Simulation summary

[r²SCAN with spin–orbit coupling] Cu2HfTe3 [C2/m], electrons (remark: The undoped crystal's own electrons and holes change the coefficient by 10 μV/K or more up to 10¹⁹ per cm³ at 300 K, up to 10²⁰ at 600 K and up to 10²⁰ at 900 K, and the second set's often at heavier doping and lower temperature too. Those values, of which some even have their sign reversed, hang on the gap, and on giving electrons and holes the same relaxation time. r2SCAN usually makes a gap too narrow. HSE06 gives these bands a gap of 0.41 eV): peak τ-scaled power factor σS²/τ at 300 K = 8.8 ×10¹⁰ W/(m K² s), peak τ-scaled power factor σS²/τ at 600 K = 19 ×10¹⁰ W/(m K² s), peak τ-scaled power factor σS²/τ at 900 K = 25 ×10¹⁰ W/(m K² s)
[r²SCAN with spin–orbit coupling] Sr2Ca2Bi2Se [I4/mmm], holes (remark: The undoped crystal's own electrons and holes change the coefficient by 10 μV/K or more up to 10¹⁸ per cm³ at 900 K, and the second set's often at heavier doping and lower temperature too. Those values hang on the gap, and on giving electrons and holes the same relaxation time. r2SCAN usually makes a gap too narrow. HSE06 gives these bands a gap of 0.48 eV): peak τ-scaled power factor σS²/τ at 300 K = 3.1 ×10¹⁰ W/(m K² s), peak τ-scaled power factor σS²/τ at 600 K = 10 ×10¹⁰ W/(m K² s), peak τ-scaled power factor σS²/τ at 900 K = 17 ×10¹⁰ W/(m K² s)
[HSE06 with spin–orbit coupling] rhombohedral BaSiF6 [R-3m], electrons: peak τ-scaled power factor σS²/τ at 300 K = 2.9 ×10¹⁰ W/(m K² s), peak τ-scaled power factor σS²/τ at 600 K = 8.1 ×10¹⁰ W/(m K² s), peak τ-scaled power factor σS²/τ at 900 K = 14 ×10¹⁰ W/(m K² s)
[r²SCAN with spin–orbit coupling] tetragonal Zr3Ba4O10 [I4/mmm], holes: peak τ-scaled power factor σS²/τ at 300 K = 19 ×10¹⁰ W/(m K² s), peak τ-scaled power factor σS²/τ at 600 K = 30 ×10¹⁰ W/(m K² s), peak τ-scaled power factor σS²/τ at 900 K = 37 ×10¹⁰ W/(m K² s)
[HSE06 with spin–orbit coupling] tetragonal Sn2PtFeTa2 [I-42d], electrons: peak τ-scaled power factor σS²/τ at 300 K = 7.1 ×10¹⁰ W/(m K² s), peak τ-scaled power factor σS²/τ at 600 K = 20 ×10¹⁰ W/(m K² s), peak τ-scaled power factor σS²/τ at 900 K = 39 ×10¹⁰ W/(m K² s)
[HSE06 with spin–orbit coupling] orthorhombic Au7Rb3 [Cmmm], holes: peak τ-scaled power factor σS²/τ at 900 K = 0.060 ×10¹⁰ W/(m K² s)
[HSE06 with spin–orbit coupling] YNbRh2Sb2 [Pmn21], electrons: maximum S²σ/τ at 300 K for abs(S) ≥ 100 μV/K = 6.4 ×10¹⁰ W/(m K² s)
[r²SCAN with spin–orbit coupling] InSbSe [Cm], electrons: maximum S²σ/τ at 300 K for abs(S) ≥ 100 μV/K = 2.1 ×10¹⁰ W/(m K² s), maximum S²σ/τ at 600 K for abs(S) ≥ 100 μV/K = 28 ×10¹⁰ W/(m K² s)
[r²SCAN with spin–orbit coupling] rhombohedral ordered Mg0.5Zn0.5Se [R3m], electrons: peak τ-scaled power factor σS²/τ at 300 K = 1.6 ×10¹⁰ W/(m K² s), peak τ-scaled power factor σS²/τ at 600 K = 4.5 ×10¹⁰ W/(m K² s), peak τ-scaled power factor σS²/τ at 900 K = 8.1 ×10¹⁰ W/(m K² s)
[r²SCAN with spin–orbit coupling] tetragonal SnHgTl2Te4 [I-42m], holes (remark: The undoped crystal's own electrons and holes change the coefficient by 10 μV/K or more up to 10¹⁸ per cm³ at 300 K, up to 10¹⁹ at 600 K and up to 10²⁰ at 900 K, and the second set's often at heavier doping and lower temperature too. Those values, of which some even have their sign reversed, hang on the gap, and on giving electrons and holes the same relaxation time. r2SCAN usually makes a gap too narrow. HSE06 gives these bands a gap of 0.38 eV): peak τ-scaled power factor σS²/τ at 300 K = 3.7 ×10¹⁰ W/(m K² s), peak τ-scaled power factor σS²/τ at 600 K = 10 ×10¹⁰ W/(m K² s), peak τ-scaled power factor σS²/τ at 900 K = 19 ×10¹⁰ W/(m K² s)
[r²SCAN with spin–orbit coupling] orthorhombic UO4H2 [Cmce], holes: peak τ-scaled power factor σS²/τ at 300 K = 7.7 ×10¹⁰ W/(m K² s), peak τ-scaled power factor σS²/τ at 600 K = 24 ×10¹⁰ W/(m K² s), peak τ-scaled power factor σS²/τ at 900 K = 36 ×10¹⁰ W/(m K² s)
[r²SCAN with spin–orbit coupling] tetragonal PtK2H4 [P4_2/mnm], holes (remark: The holes are so heavy that they may hop rather than move in bands, which the calculation assumes): peak τ-scaled power factor σS²/τ at 300 K = 4.0 ×10¹⁰ W/(m K² s), peak τ-scaled power factor σS²/τ at 600 K = 2.8 ×10¹⁰ W/(m K² s), peak τ-scaled power factor σS²/τ at 900 K = 2.1 ×10¹⁰ W/(m K² s)